First-principles data

Q: What does DFT-PBE give for SrZrZn4Si4 (strontium zirconium zinc silicide) (P4mm)?
A: The E_f is -0.12 eV/atom.

Task: estimate the DFT (r2SCAN) result for ordered Mg0.5Cd0.5WO4 (P2) (+2.4% [001] uniaxial strain).
Answer: energy difference ΔE with respect to the unstrained lattice 3.926 meV/atom and σ_uniaxial (tensile > 0) 4.580 GPa